Calculated properties

| Crystal | Space group | Theory | Remark | Result |
|---|---|---|---|---|
| K$_{4}$Ce$_{3}$S$_{8}$ | No. 166 | hybrid DFT (HSE06) | - | computed least direct gap 2.19 eV; computed band gap with spin-orbit coupling 2.00 eV; computed least direct gap with spin-orbit coupling 2.09 eV |
| MgZn$_{2}$V$_{3}$O$_{8}$ | No. 12 | hybrid DFT (HSE06) | - | computed least direct gap 1.86 eV |
| SrB$_{12}$H$_{12}$ | No. 159 | hybrid DFT (HSE06) | - | computed least direct gap 7.16 eV; computed band gap with spin-orbit coupling 7.11 eV |
| queitite (Pb$_{4}$Zn$_{2}$Si$_{3}$O$_{11}$(SO$_{4}$)) | - | hybrid DFT (HSE06) | - | computed least direct gap 4.82 eV; computed band gap with spin-orbit coupling 4.42 eV; computed least direct gap with spin-orbit coupling 4.45 eV |
| YInBr$_{6}$ | No. 5 | hybrid DFT (HSE06) | - | computed least direct gap 3.80 eV; computed band gap with spin-orbit coupling 3.71 eV |
| C$_{6}$H$_{10}$N$_{8}$O$_{8}$Zn$_{3}$ | No. 14 | hybrid DFT (HSE06) | - | computed least direct gap 6.23 eV; computed band gap with spin-orbit coupling 6.21 eV |
| KPuO3Cl | P21/m | DFT (r2SCAN) | - | computed least direct gap 1.43 eV; computed band gap with spin-orbit coupling 1.17 eV |
| C$_{6}$H$_{8}$GdNO$_{9}$S | No. 2 | hybrid DFT (HSE06) | - | computed least direct gap 4.02 eV |
| PuHfO$_{3}$ | No. 62 | hybrid DFT (HSE06) | - | computed least direct gap 1.30 eV |
| C$_{10}$H$_{12}$N$_{2}$ | No. 14 | r2SCAN+rVV10 | - | computed least direct gap 4.21 eV |
| Na$_{4}$NiTeO$_{6}$ | No. 2 | hybrid DFT (HSE06) | - | computed least direct gap 3.92 eV; computed band gap with spin-orbit coupling 3.86 eV |
| RbKNpBr$_{6}$ | No. 163 | hybrid DFT (HSE06) | - | computed least direct gap 3.08 eV |
| K$_{2}$Sb$_{4}$O$_{11}$ | No. 12 | hybrid DFT (HSE06) | - | computed least direct gap 3.93 eV; computed band gap with spin-orbit coupling 3.89 eV; computed least direct gap with spin-orbit coupling 3.93 eV |
| C15H16INO3 | P21 | hybrid DFT (HSE06) | - | computed least direct gap 5.00 eV; computed band gap with spin-orbit coupling 4.76 eV; computed least direct gap with spin-orbit coupling 4.79 eV |
| CsAu$_{3}$Se$_{2}$ | No. 164 | GW (G0W0@r2SCAN) | - | computed least direct gap 3.11 eV; quasiparticle weight at valence top 0.77; quasiparticle weight at conduction bottom 0.81; computed band gap with spin-orbit coupling 2.69 eV; computed least direct gap with spin-orbit coupling 2.77 eV |
| NaPtPaSe$_{3}$ | No. 63 | hybrid DFT (HSE06) | - | computed least direct gap 1.22 eV; computed band gap with spin-orbit coupling 1.11 eV; computed least direct gap with spin-orbit coupling 1.15 eV |
| LaO(NO$_{3}$) | No. 54 | hybrid DFT (HSE06) | - | computed least direct gap 4.64 eV; computed band gap with spin-orbit coupling 4.60 eV |
| Ag2S2O7 | C2/m | hybrid DFT (HSE06) | - | computed least direct gap 4.65 eV; computed band gap with spin-orbit coupling 4.05 eV |
| RbNdO$_{2}$ | No. 166 | hybrid DFT (HSE06) | 4f levels left out | computed least direct gap 4.90 eV |
| Fr2KYbI6 | Fm-3m | hybrid DFT (HSE06) | - | computed least direct gap 1.63 eV |
| CdIn$_{4}$Sb$_{4}$S | No. 160 | hybrid DFT (HSE06) | - | computed least direct gap 0.29 eV; computed band gap with spin-orbit coupling 0.00 eV |
| Y$_{2}$MnScS$_{6}$ | No. 14 | hybrid DFT (HSE06) | - | computed least direct gap 1.05 eV |
| Gd$_{2}$NpN$_{4}$ | No. 55 | hybrid DFT (HSE06) | - | computed least direct gap 2.62 eV |
| Rb$_{2}$BaPuF$_{8}$ | No. 119 | DFT (r2SCAN) | - | computed least direct gap 1.83 eV; computed band gap with spin-orbit coupling 1.72 eV |